Calculated properties

formula	case	theory	mean length of the stretching bonds [Å]
hydroxylated α-cristobalite SiO2(101) (single silanols, 4.9 OH/nm²)	band of the O-H stretch of OH bonded to Hf (the highest in wavenumber of 3 such; one mode per cell) at the reacting site before the step Hf-O-H* + ZrCl4 → Hf-O-ZrCl3* + HCl (earlier: HfCl4 binds at O-H and loses Cl as HCl, then H2O replaces the grafted group's Cl with OH, releasing HCl (three times)), 1.6 nm² per periodic cell	rev-vdW-DF2	0.964